DFT results

With transition-state theory on HSE06-D3(BJ)//r²SCAN+rVV10, we obtain for the etch step (*O)2Si(OH)2 + H2O(g) → (*O)Si(OH)3 + *OH (H2O breaking the Si-O back bond, with a neighbouring group of the surface as the proton's relay; once the site has reacted with 1 H2O) on amorphous SiO₂ surface with a coverage of 4.1 OH/nm² (four-coordinate Si site, Si-O = 1.62/1.63/1.63/1.64 Å in the initial state, 1.64 Å bond dissociates, 1.45 nm² periodic cell) (remark: r2SCAN+rVV10 missed its lab check on barriers; one patch of a glass that a learned potential made; one site of one small amorphous model; the surface is metastable, as it has a lower form) a log10 reaction rate (s⁻¹ per free site, from gas, 1 Torr, 250 °C) of -13.1, a log10 reaction rate (s⁻¹ per free site, from gas, 1 Torr, 600 °C) of -6.7, a log10 of the forward rate constant (s⁻¹) at 25 °C, starting from the adsorbed reactant of -25.2, a log10 of the forward rate constant (s⁻¹) at 250 °C, starting from the adsorbed reactant of -8.7 and a log10 of the forward rate constant (s⁻¹) at 600 °C, starting from the adsorbed reactant of 0.1. Calculations on the etch step (*Si)SiF3 + HF(g) → *SiH + SiF4(g) (HF breaking the last Si-Si back bond; once the site has reacted with 2 F2) on Si(111) with a full layer of F, one on each top Si atom (simulation cell with a 1.15 nm² cross-section parallel to the surface) with transition-state theory on ωB97M-V//r²SCAN+rVV10 (remark: r2SCAN+rVV10 missed its lab check on barriers; a lower path may exist; an adsorbed atom starts beneath the surface) yield a log10 of the rate per empty site in s⁻¹ for gas-phase reactant at 1 Torr crossing the barrier at 25 °C of -22.0, a log10 of the rate per empty site in s⁻¹ for gas-phase reactant at 1 Torr crossing the barrier at 250 °C of -11.4, a log10 of the rate per empty site in s⁻¹ for gas-phase reactant at 1 Torr crossing the barrier at 600 °C of -5.7, a base-10 logarithm of the forward rate constant in s⁻¹ at 25 °C, with the adsorbed state as the initial state of -15.9 and a base-10 logarithm of the forward rate constant in s⁻¹ at 250 °C, with the adsorbed state as the initial state of -3.7. With transition-state theory on r²SCAN+rVV10, we obtain for the reaction SiH2Cl2(g) + H* → SiH2Cl* + HCl(g) (exchange with a surface group; the two bonds swap partners) at a surface Ge atom on H-passivated Ge(111) (cell cross-section 1.25 nm² parallel to the surface) (remark: not checked against measurements) a base-10 logarithm of the per-site rate (s⁻¹, per free site) of barrier crossing from the gas at 1 Torr and 300 °C of -13.1, a base-10 logarithm of the per-site rate (s⁻¹, per free site) of barrier crossing from the gas at 1 Torr and 400 °C of -10.8, a base-10 logarithm of the per-site rate (s⁻¹, per free site) of barrier crossing from the gas at 1 Torr and 500 °C of -9.1, a base-10 logarithm of the rate constant (s⁻¹) at 300 °C, with the adsorbed state as the initial state of -3.9 and a base-10 logarithm of the rate constant (s⁻¹) at 400 °C, with the adsorbed state as the initial state of -1.4. Calculations on the reaction SiH3CH3(g) → SiH2CH3* + H* (dissociative adsorption) at two bonded surface atoms (bare Ge and bare Ge) on otherwise hydrogen-covered silicon (110) surface (cell cross-section 1.25 nm² parallel to the surface) with transition-state theory on rev-vdW-DF2//r²SCAN+rVV10 (remark: r2SCAN+rVV10 missed its lab check on barriers) yield a base-10 logarithm of the per-site rate (s⁻¹, per free site) of barrier crossing from the gas at 1 Torr and 400 °C of -1.7, a base-10 logarithm of the per-site rate (s⁻¹, per free site) of barrier crossing from the gas at 1 Torr and 600 °C of -0.9, a base-10 logarithm of the per-site rate (s⁻¹, per free site) of barrier crossing from the gas at 1 Torr and 800 °C of -0.3, a base-10 logarithm of the per-site rate (s⁻¹, per free site) of barrier crossing from the gas at 1 Torr and 1000 °C of 0.1, a base-10 logarithm of the rate constant (s⁻¹) at 400 °C, with the adsorbed state as the initial state of 6.1 and a base-10 logarithm of the rate constant (s⁻¹) at 600 °C, with the adsorbed state as the initial state of 7.5.